compound  system  functional  remark  result
polar orthorhombic (Pca21) ZrO2 with Mg on 3.12% of the cation sites and compensating vacancies on 1.56% of the O sites  (001) film at -1% biaxial strain, one quasi-random Zr31MgO63 cell, uniform polarization reversal with oxygen crossing the cation planes, through Pbcm  HSE06 on r²SCAN+rVV10 geometries  -  computed electronic band gap (at the transition state) 4.94 eV
monoclinic (P21/c) ZrO2 with Si on 6.25% of the cation sites  clamped to the polar phase's (111) plane at -1% biaxial strain, in its own lowest orientation, one quasi-random Zr30Si2O64 cell  HSE06 on r²SCAN+rVV10 geometries  not checked against measurements; the monoclinic phase is strongly distorted  computed electronic band gap (counting any defect levels) 5.74 eV
cubic rocksalt (B1) AlN with magnesium and molybdenum substituting 25% and 8.33% of the cations, respectively  stress-free, one quasi-random Al32Mg12Mo4N48 cell  HSE06 on r²SCAN+rVV10 geometries  this method missed its lab check  computed electronic band gap (counting any defect levels) 1.54 eV
monoclinic (P21/c) HfO2 with uncompensated vacancies on 3.12% of the O sites  clamped to the polar phase's (111) plane at +2% biaxial strain, in its own lowest orientation, Hf32O62 cell  HSE06 on r²SCAN+rVV10 geometries  not checked against measurements  computed electronic band gap (counting any defect levels) 2.03 eV
In-doped wurtzite AlN with In on 16.7% of cation sites, confined to alternate (0001) planes  stress-free, Al40In8N48 cell, uniform polarization reversal through the layered hexagonal structure  HSE06 on r²SCAN+rVV10 geometries  -  computed electronic band gap (at the transition state) 3.53 eV
anatase (TiO2)_8 containing 1 substitutional Hf at Ti positions  (001) film at 0% biaxial strain, space group P-42m  GGA-PBEsol  not checked against measurements  computed electronic band gap 2.15 eV
niobium and nitrogen co-doped monoclinic ZrO2 (P21/c) with cation-site and anion-site dopant fractions of 12.5% and 6.25% respectively  stress-free, one quasi-random Zr28Nb4O60N4 cell  r²SCAN  not checked against measurements  computed electronic band gap (counting any defect levels) 3.13 eV
polar o-phase (Pca21) HfO2 containing uncompensated O vacancies at a site concentration of 3.12%  stress-free, Hf32O62 cell, uniform polarization reversal through the tetragonal structure  HSE06 on r²SCAN+rVV10 geometries  -  computed electronic band gap (at the transition state) 2.30 eV
wurtzite Al0.83Sc0.17N containing 16.7 at.% lutetium relative to total cations  stress-free, one quasi-random Al32Sc8Lu8N48 cell, uniform polarization reversal through the layered hexagonal structure  HSE06 on r²SCAN+rVV10 geometries  -  computed electronic band gap (at the transition state) 2.80 eV
polar orthorhombic HfO2 (space group 29) with a cation-site Sn fraction of 6.25%  stress-free, one quasi-random Hf30Sn2O64 cell, uniform polarization reversal through the tetragonal structure  HSE06 on r²SCAN+rVV10 geometries  -  computed electronic band gap (at the transition state) 5.80 eV
Be-substituted polar orthorhombic ZrO2 with Be on 3.12% of cation sites and 1.56% of the O sites vacant to compensate it  (001) film at +2% biaxial strain, one quasi-random Zr31BeO63 cell  HSE06 on r²SCAN+rVV10 geometries  not checked against measurements  computed electronic band gap (counting any defect levels) 5.15 eV
zinc- and titanium-codoped wurtzite Al0.67Sc0.33N, with 8.33% and 8.33% of cation sites occupied, respectively  stress-free, one quasi-random Al24Sc16Ti4Zn4N48 cell  r²SCAN  the same calculation in HSE06 missed its lab check  computed electronic band gap (counting any defect levels) 2.01 eV
Ca-substituted polar orthorhombic ZrO2 with Ca on 3.12% of cation sites and 1.56% of the O sites vacant to compensate it  (111) film at -3% biaxial strain, one quasi-random Zr31CaO63 cell, uniform polarization reversal with oxygen crossing the cation planes, through Pbcm  HSE06 on r²SCAN+rVV10 geometries  -  computed electronic band gap (at the transition state) 4.79 eV
In,Ta-codoped polar orthorhombic HfO2 (Pca2₁) with 12.5% In and 12.5% Ta on the cation sites  stress-free, one quasi-random Hf24In4Ta4O64 cell  HSE06 on r²SCAN+rVV10 geometries  not checked against measurements  computed electronic band gap (counting any defect levels) 5.28 eV
HfO2 in the antipolar Pbca structure with a cation-site Ti doping level of 6.25%  stress-free, one quasi-random Hf30Ti2O64 cell  DFT-LDA  not checked against measurements  computed electronic band gap (counting any defect levels) 3.08 eV
Sc-doped wurtzite ZnO with Sc on 4.17% of cation sites and charge-compensating vacancies on 2.08% of cation sites  stress-free, one quasi-random Zn45Sc2O48 cell, uniform polarization reversal through the layered hexagonal structure  HSE06 on r²SCAN+rVV10 geometries  -  computed electronic band gap (at the transition state) 2.77 eV
wurtzite ZnSe, 180° domain wall, (10-10) wall plane  the zigzag inversion boundary IDB*, at +3% biaxial strain across the polar axis  r²SCAN+rVV10  not checked against measurements; small changes of the gap are unreliable  computed electronic band gap (of a single domain, on the supercell's k-mesh) 1.72 eV; computed electronic band gap (with the walls, on the supercell's k-mesh) 1.70 eV; ΔE_VBM relative to a single domain 0.02 eV; conduction band edge energy referenced to the single-domain conduction band edge 0.01 eV
h-BN-like Al0.75Sc0.25N with 8.33% Y substitution on the cation sublattice, layers constrained to be planar  clamped to the wurtzite phase's (0001) plane at 0% biaxial strain, one quasi-random Al32Sc12Y4N48 cell  DFT-LDA  the same calculation in HSE06 missed its lab check  computed electronic band gap (counting any defect levels) 1.32 eV
zinc- and zirconium-codoped wurtzite GaN, with 8.33% and 8.33% of cation sites occupied, respectively  stress-free, one quasi-random Ga40Zn4Zr4N48 cell  HSE06 on r²SCAN+rVV10 geometries  this method missed its lab check  computed electronic band gap (counting any defect levels) 2.92 eV
Ca-substituted polar orthorhombic Hf0.5Zr0.5O2 with Ca on 3.12% of cation sites and 1.56% of the O sites vacant to compensate it  (111) film at +3% biaxial strain, one quasi-random Zr16Hf15CaO63 cell  HSE06 on r²SCAN+rVV10 geometries  not checked against measurements  computed electronic band gap (counting any defect levels) 5.16 eV
magnesium- and tantalum-codoped wurtzite AlN, with 33.3% and 16.7% of cation sites occupied, respectively  stress-free, one quasi-random Al24Mg16Ta8N48 cell  HSE  this method missed its lab check  computed electronic band gap (counting any defect levels) 2.74 eV
alpha-PbO2-type polymorph of TiO2 with 1 aluminum and 1 antimony co-substituted for titanium in every 8 formula units  lowest arrangement found, stress-free, space group C2  HSE06 on r²SCAN+rVV10 geometries  not checked against measurements; the α-PbO2-type cell's phonons weren't tested  computed electronic band gap 3.78 eV
h-BN-like GaN with 16.7% Lu substitution on the cation sublattice, layers constrained to be planar  stress-free, one quasi-random Ga40Lu8N48 cell  HSE06 on r²SCAN+rVV10 geometries  this method missed its lab check  computed electronic band gap (counting any defect levels) 2.41 eV
180° domain wall on the (100) plane of Pca2_1 Hf0.5Zr0.5O2  with the tetragonal pattern reversed and the polar layers in register, cations ordered in planes that alternate along c, at -2% biaxial strain across the polar axis  r²SCAN+rVV10  not checked against measurements  computed electronic band gap (of a single domain, on the supercell's k-mesh) 4.53 eV; computed electronic band gap (with the walls, on the supercell's k-mesh) 4.37 eV; ΔE_VBM relative to a single domain 0.12 eV; conduction band edge energy referenced to the single-domain conduction band edge -0.04 eV
calcium and niobium co-doped Hf0.5Zr0.5O2, monoclinic P21/c polymorph, 6.25% and 12.5% of cation sites respectively  stress-free, one quasi-random Hf13Zr13Nb4Ca2O64 cell  HSE06 on r²SCAN+rVV10 geometries  not checked against measurements  computed electronic band gap (counting any defect levels) 4.57 eV
SrTiO3 perovskite  (110) film clamped to the lattice of SrNbO3, space group Cc  DD-PBE0 on r²SCAN+rVV10 geometries  not checked against measurements  computed electronic band gap 3.81 eV
gadolinium and niobium co-doped ZrO2, antipolar orthorhombic phase (Pbca), at 6.25% and 6.25% of cation sites, respectively  stress-free, one quasi-random Zr28Gd2Nb2O64 cell  r²SCAN  not checked against measurements; 4f levels left out  computed electronic band gap (counting any defect levels) 3.59 eV
Y-doped rocksalt Al0.83Sc0.17N with 4.17% of the cation sites substituted  stress-free, one quasi-random Al38Sc8Y2N48 cell  DFT-LDA  the same calculation in HSE06 missed its lab check  computed electronic band gap (counting any defect levels) 1.58 eV
Lu-substituted polar orthorhombic HfO2 with Lu on 6.25% of cation sites and 1.56% of the O sites vacant to compensate it  stress-free, one quasi-random Hf30Lu2O63 cell  HSE  not checked against measurements  computed electronic band gap (counting any defect levels) 5.03 eV
polar orthorhombic HfO2 (space group 29) with a cation-site Ce fraction of 3.12%  stress-free, one quasi-random Hf31CeO64 cell  GGA-PBEsol  not checked against measurements  computed electronic band gap (counting any defect levels) 2.13 eV
Be-substituted polar orthorhombic Hf0.5Zr0.5O2 with Be on 3.12% of cation sites and 1.56% of the O sites vacant to compensate it  stress-free, one quasi-random Zr16Hf15BeO63 cell  HSE  not checked against measurements  computed electronic band gap (counting any defect levels) 5.49 eV
anatase (TiO2)_8 containing 3 substitutional Sn at Ti positions  one quasi-random cell, stress-free, space group P2  DD-PBE0 on r²SCAN+rVV10 geometries  not checked against measurements  computed electronic band gap 4.10 eV